Calculated properties

monoclinic MoRe2S3Se2Te [Cm, #8] was studied in r2SCAN+rVV10 (remark: doubtful: the cell and its end members may not have kept one structure), where its energy of mixing from Mo3S3Se2Te and Re3S3Se2Te in the Cm structure equals -7.926 meV/atom. Within mBEEF, SrCuH3 [Cmc21] (at 5 GPa) is found to have a volume of 11.5 Å³ per atom. Within DFT (LDA), LuRhH6 [R-3m] is found to have a hole mass (harmonic mean over directions) of 0.179 m_e, a shear modulus (Hill average) of 53.85 GPa, a Young's modulus (Hill average) of 136.2 GPa, an elastic constant C11 of 191.0 GPa and an elastic constant C12 of 53.69 GPa. SrAg2PtGe [I4mm] was studied in DFT-PBEsol, where its density of states within about 0.2 eV of the Fermi level equals 0.452 states/eV per atom, its shear modulus (Hill average) equals 26.96 GPa, its Young's modulus (Hill average) equals 73.11 GPa, its elastic constant C11 equals 98.45 GPa, its elastic constant C12 equals 65.03 GPa and its elastic constant C13 equals 80.57 GPa. hexagonal BiNaK2 [P63/mmc, #194] (-3% biaxial strain parallel to (0001)) was studied in DFT-PBEsol, where its energy relative to the unstrained cell equals 8.191 meV/atom and its mean in-plane stress, positive in tension equals -1.187 GPa. Within DFT-PBEsol, Ta4GeP3 [C2] is found to have a transverse speed of sound in a polycrystal of 3.105 km/s and an elastic Debye temperature of 409.2 K. Within HSEsol, InCuSn [F-43m] is found to have a calculated band gap of 0.00 eV. orthorhombic InTi2 [Cmcm, #63] was studied in WC, where its density of states within about 0.2 eV of the Fermi level equals 1.060 states/eV per atom. Within TPSSh, Au2N2C2SO [Pm] (+3% biaxial strain in the (001) plane, other dimensions held) is found to have a calculated smallest direct gap of 3.097 eV. Na3H2F [Immm] was studied in r2SCAN+SOC, where its hole mass (harmonic mean over directions) equals 1.733 m_e. Within DFT (LDA), orthorhombic Sn2Sc [Cmcm, #63] is found to have a density of states within about 0.2 eV of the Fermi level of 0.484 states/eV per atom, a shear modulus (Hill average) of 46.09 GPa, a Young's modulus (Hill average) of 114.9 GPa, a Poisson's ratio (Hill average) of 0.247, a longitudinal speed of sound in a polycrystal of 4.403 km/s and a transverse speed of sound in a polycrystal of 2.553 km/s. hexagonal InKSi [P-6m2, #187] was studied in DFT-PBEsol, where its lowest optical phonon at the zone centre (negative if imaginary) equals 75.48 cm⁻¹. Within rVV10, hexagonal Hf3WS8 [P-6m2, #187] is found to have a volume of 21.5 Å³ per atom. Within DFT-PBEsol, tetragonal ordered Sn0.5Ge0.5S2 [P-42c, #112] (remark: without LO-TO splitting) is found to have a highest zone-center phonon of 401 cm⁻¹. Within WC, monoclinic ordered Sc0.375In0.375Ga0.25N [P2/m, #10] is found to have a calculated smallest direct gap of 1.525 eV. Hg4ZnS5 [I-4m2] was studied in PBE0, where its calculated band gap equals 1.40 eV. orthorhombic SnGaAu2Sr [Imm2, #44] was studied in hybrid DFT (HSE06) (remark: without LO-TO splitting), where its highest zone-center phonon equals 208 cm⁻¹. CaMg2H6 [P4/mmm] was studied in DD-RSH-CAM, where its calculated band gap equals 4.61 eV. trigonal GaIn5P4Sb2 [P3m1, #156] was studied in DFT-PBEsol, where its lowest optical phonon at the zone centre (negative if imaginary) equals 24.20 cm⁻¹, its mean lattice thermal conductivity at 300 K equals 6.499 W/(m K), its lattice thermal conductivity across the c axis at 300 K equals 7.750 W/(m K) and its mean lattice thermal conductivity at 300 K with a single isotope of each element equals 6.523 W/(m K). Within DFT (r2SCAN), SnSi3 [P-6m2] (remark: doubtful) is found to have a mean lattice thermal conductivity at 300 K of 47.00 W/(m K), a lattice thermal conductivity along the c axis at 300 K of 25.86 W/(m K) and a mean lattice thermal conductivity at 300 K with a single isotope of each element of 52.67 W/(m K). Within DFT (r2SCAN), trigonal Sn2AuNi2 [P3m1, #156] (under 9 GPa pressure) is found to have a volume of 15.9 Å³ per atom. Within DFT (r2SCAN), Li2CdSiSe4 [I-4] is found to have a calculated smallest direct gap of 3.045 eV. Within DFT (r2SCAN), Ni2AlSi [Fm-3m] (on the lattice of Ru2AlSi) is found to have a calculated band gap of 0.00 eV. tetragonal HfMgSb [P4/nmm, #129] was studied in DFT-PBEsol, where its resistivity times mean free path, ρλ (in the basal plane) equals 21.31 10⁻¹⁶ Ω m², its resistivity times mean free path, ρλ (along c) equals 282.4 10⁻¹⁶ Ω m², its Poisson's ratio (Hill average) equals 0.272, its longitudinal speed of sound in a polycrystal equals 4.088 km/s, its transverse speed of sound in a polycrystal equals 2.287 km/s and its elastic Debye temperature equals 269.5 K.